Computed values

At the r2SCAN level, the tetragonal Hf$_3$C$_2$N(110) surface (#139) (4.6 Å film) (remark: doubtful) shows a work function of 2.55 eV.